Computed values

Compound  Space group  System  Method  Remark  Substitutional energy [eV]
ordered inverse spinel Mg2TiO4  -  Zr-for-Ti substitution (Zr_Ti), 1 in every 4 substituted  r2SCAN-L  -  -0.36
Sr2Ta2O7  Cmcm  K-for-Sr substitution (K_Sr) (12-fold site), 1 in every 8 substituted  TM  doubtful: it includes the strain energy of another functional's geometry  4.52
Li2FeSiO4  Pmn21  Cr substituting for Fe, 1 in 4  optB88-vdW  doubtful: it includes the strain energy of another functional's geometry  -0.36
VRh2Ga  P4/mmm  Ru-for-Rh substitution (Ru_Rh), 1 in every 16 substituted  rev-vdW-DF2  doubtful: it includes the strain energy of another functional's geometry  0.51